Computed values

- InP, N replacing P adjacent to Be replacing In, q = +2, point group Cs: PBEsol at r2SCAN's lattice defect bond length d_Be-N from a single-k-point calculation in the 64-site supercell 1.535 Å